Within DFT-HSE06, C2 Si1 Ta1 (space group R3m, #160) is found to have a DOS near EF (about ±0.2 eV) of 0.286 states/eV per atom and a mean Fermi speed of 4.612 10⁵ m/s. Ag1 As1 Lu2 Se2 (space group I-4m2, #119) was studied in DFT-r2SCAN, where its lowest zone-center optical phonon frequency (negative if imaginary) equals 24.33 1/cm. Ge1 Hf4 Si1 (space group I422, #97) was studied in DFT-HSE06, where its E_f equals -0.8 eV atom⁻¹. SrIn2H2 (space group P-3m1) was studied in DFT-HSE06, where its bulk modulus B equals 38 GPa. Within DFT-r2SCAN, Al5 Ga1 N5 Sb1 (space group P3m1, #156) is found to have an atomic volume of 13 Å³ per atom. As2 Sc1 Si2 Zr1 (space group P4mm, #99) was studied in DFT (LDA), where its DOS near EF (about ±0.4 eV) equals 0.529 states/eV per atom. Mn7 Pd1 (space group Fm-3m, #225) was studied in MS-PBEl, where its magnetic moment equals 3.4 μ_B/atom. Within DFT-PBEsol, BaCa3Te4 (space group Pm-3m) (remark: without LO-TO splitting) is found to have a top zone-centre optical mode of 157 1/cm. Within vdW-DF, LaNi (space group Cmcm) is found to have an atomic volume of 24 Å³ per atom. Ge2 Hf1 Ni2 Pd1 (space group P4mm, #99) was studied in PET-OMat-S (machine-learned potential), where its lowest zone-center optical phonon frequency (negative if imaginary) equals 69.99 1/cm. Within DFT-r2SCAN, Ba2BiTaO6 (space group R-3) (at 15 GPa) is found to have an atomic volume of 14 Å³ per atom. Within mBEEF, Al1 C2 O6 Rb1 (space group R-3, #148) is found to have an E_f of -2.2 eV atom⁻¹.